HSE06 hybrid DFT run on (V_As + 2H) defect near the Al2O3/In0.5Ga0.5As(001) interface with cation termination of the In0.5Ga0.5As, 2.0 Å inside In0.5Ga0.5As from interface 1, the cation-terminated top In0.5Ga0.5As (001) surface capped by Al2O3 (remark: one site in one model; the passivant doesn't stay bonded at the defect; its depth differs with its charge) finished: total spin magnetization in charge state +2 = 1 Bohr magnetons, Hirshfeld spin moment of the In atom carrying the most spin, charge state +2 = 0.26 Bohr magnetons
HSE06 hybrid DFT run on aluminum substituting for indium near the interface of amorphous Al2O3 on amorphous In3GaZn2O8, 2.3 Å from interface 1 in a-In3GaZn2O8, coordinated by 5 O (remark: one site in one model) finished: total spin magnetization in charge state 0 = 0.00 Bohr magnetons, nearest-neighbor distance of the Al atom, to O, charge state 0 = 1.798 angstrom, IAO atomic charge of Al for the defect in charge state 0 = 1.19 e
rev-vdW-DF2 on r2SCAN+rVV10 geometries run on one C atom on free-standing monolayer h-BN with a Stone-Wales defect, the relaxed defect's two sides differ, and one is called the upper, where it lands from below (remark: bonds of the sheet break open; the atom heals the defect) finished: total m_spin = 2 Bohr magnetons
HSE06 hybrid DFT run on silicon on the carbon site near the interface of SiO2 with the polar faces of 4H-SiC (model 3), 3.0 Å inside 4H-SiC from interface 2, where its C face (000-1) meets SiO2, site bonded to 4 Si (remark: one site in one model) finished: total spin magnetization in charge state 0 = 0.00 Bohr magnetons, nearest-neighbor distance of the Si atom, to C, charge state 0 = 1.920 angstrom, IAO atomic charge of Si for the defect in charge state 0 = 0.04 e
HSE06 hybrid DFT run on interstitial H near the SiO2/GaN(1-100) interface, 5.3 Å into GaN from interface 1, charge +1 configuration bonded to 1 N, charge -1 configuration bonded to 3 Ga (remark: one site in one model) finished: total spin magnetization in charge state 0 = 1 Bohr magnetons, IAO atomic charge of H for the defect in charge state 0 = 0.05 e, Hirshfeld spin moment of the H atom carrying the most spin, charge state 0 = 0.35 Bohr magnetons
HSE06 hybrid DFT run on H at an interstitial site near the interface between (001)-oriented bixbyite In2O3 and an amorphous Al2O3 overlayer, 0.9 Å into the bixbyite In2O3 from interface 1, bonded to 1 O at charge +1, bonded to 1 Al + 1 In at charge -1 (remark: one site in one model) finished: total spin magnetization in charge state -1 = 0.00 Bohr magnetons, nearest-neighbor distance of the H atom, to Al, charge state -1 = 1.689 angstrom, IAO atomic charge of H for the defect in charge state -1 = -0.27 e
HSE06 hybrid DFT run on Ga vacancy near the interface of coherently strained Al0.25Ga0.75N on GaN(0001), 6.1 Å deep in Al0.25Ga0.75N, from interface 2 (N-polar (000-1) GaN against Al0.25Ga0.75N), 4-fold N coordinated (remark: one site in one model; a broken-symmetry spin state) finished: total spin magnetization in charge state +1 = 0.00 Bohr magnetons, nearest N–N spacing across the vacancy for q = +1 = 3.59 angstrom, Hirshfeld spin moment of the N atom carrying the most spin, charge state +1 = -0.75 Bohr magnetons
HSE06 hybrid DFT run on missing nitrogen atom with 2 added hydrogen atoms near the interface of Si3N4 with the polar faces of GaN, Ga-face GaN(0001)/Si3N4, interface no. 1, 1.4 Å on the GaN side (remark: one site in one model) finished: total spin magnetization in charge state -1 = 0.00 Bohr magnetons
HSE06 hybrid DFT run on In on Si's site near the interface of amorphous SiO2 on amorphous InGaZnO4, 5.8 Å into the amorphous SiO2 from interface 2, at a site bonded to 4 O (remark: one site in one model) finished: total spin magnetization in charge state +1 = 0.00 Bohr magnetons, nearest-neighbor distance of the In atom, to O, charge state +1 = 1.965 angstrom, IAO atomic charge of In for the defect in charge state +1 = 1.39 e
HSE06 hybrid DFT run on C on Si's site near the interface of SiO2 on Si(001) (model 3), 1.4 Å into the amorphous SiO2 from interface 2, at a site bonded to 4 O (remark: one site in one model) finished: total spin magnetization in charge state 0 = 0.00 Bohr magnetons, nearest-neighbor distance of the C atom, to O, charge state 0 = 1.380 angstrom, IAO atomic charge of C for the defect in charge state 0 = 0.81 e
HSE06 hybrid DFT run on Ge vacancy defect near the (001) Ge/HfO2 interface, 0.5 Å into the Ge from interface 1, the upper (001) face of Ge against HfO2, at a site bonded to 2 Ge + 2 O (remark: one site in one model) finished: total spin magnetization in charge state -4 = 0.00 Bohr magnetons, shortest interatomic distance across the vacant site, O-Ge, for charge state q = -4 = 1.87 angstrom
HSE06 hybrid DFT run on an O vacancy with added N near the interface of amorphous HfO2 on amorphous In2O3, 2.0 Å into the amorphous HfO2 from interface 1 (remark: one site in one model; the defect moves or rebonds away from this site) finished: total spin magnetization in charge state +3 = 0.00 Bohr magnetons, nearest-neighbor distance of the N atom, to O, charge state +3 = 1.429 angstrom, IAO atomic charge of N for the defect in charge state +3 = -0.16 e